When ordered RuSn0.25Si0.75 (R3, no. 146) is calculated with MACE-MPA-0 (machine-learned potential) (remark: without LO-TO splitting), the highest zone-center phonon is 391 cm⁻¹.